First-principles data

Crystal, Space group, Case, Functional, Remark, Result
D022 TiAl₃, -, "Hg-for-Al substitution (Hg_Al) (site 2 of 2), substituted fraction x = 1/27", PBE, -, electronic DOS in a window of about ±0.4 eV centered on the Fermi energy 0.475 states/eV per atom
VNbSe2S2, P3m1, -, rev-vdW-DF2, -, electronic DOS in a window of about ±0.4 eV centered on the Fermi energy 0.612 states/eV per atom; spin polarisation of the electronic states near the Fermi level 11.09 %; maximum site-projected spin moment 0.740 μB
Hf₄CN₃, Pm3̄m, "neutral H in an interstitial position (Hᵢ), 32-atom simulation cell", PBE, -, electronic DOS in a window of about ±0.4 eV centered on the Fermi energy 0.269 states/eV per atom
Sn₂Si₃C₂Ge₃, P1, -, PBE, -, electronic DOS in a window of about ±0.4 eV centered on the Fermi energy 0.120 states/eV per atom
hcp Cd, P6₃/mmc, -, PBEsol, -, electronic DOS in a window of about ±0.4 eV centered on the Fermi energy 0.241 states/eV per atom
ZrTiN2, P4/mmm, "O substituting for N (next to 4 Ti and 2 Zr), 6.25% O", PBE, -, electronic DOS in a window of about ±0.4 eV centered on the Fermi energy 0.409 states/eV per atom
SnSi2Ge3, P3m1, "neutral Ge-on-Si antisite (site 1 of 2), 24-atom cell", r2SCAN, -, electronic DOS in a window of about ±0.4 eV centered on the Fermi energy 0.055 states/eV per atom
Ti2HfCN2, P3m1, "P substituting for N (next to 3 Hf and 3 Ti), 12.5% P", r2SCAN, -, electronic DOS in a window of about ±0.4 eV centered on the Fermi energy 0.329 states/eV per atom
NiFe, Fmmm, "neutral vacant Ni site (Va_Ni) (next to 7 Fe and 5 Ni), 32-atom simulation cell", PBEsol, -, electronic DOS in a window of about ±0.4 eV centered on the Fermi energy 0.992 states/eV per atom; spin polarisation of the electronic states near the Fermi level -33.22 %; net μ_spin per cell 50.02 μB; maximum site-projected spin moment 2.693 μB
SrCuSb, P6₃/mmc, "neutral native Cu interstitial (Cuᵢ), 24-atom simulation cell", WC, doubtful, electronic DOS in a window of about ±0.4 eV centered on the Fermi energy 0.206 states/eV per atom
HfMoN₂, P6̄m2, "neutral vacant Mo site (Va_Mo), 36-atom simulation cell", PBE, -, electronic DOS in a window of about ±0.4 eV centered on the Fermi energy 0.352 states/eV per atom
ScAlAs₂, R3̄m, "S-for-As substitution (S_As), with 12.5% sulfur", optB86b-vdW, doubtful, electronic DOS in a window of about ±0.4 eV centered on the Fermi energy 0.281 states/eV per atom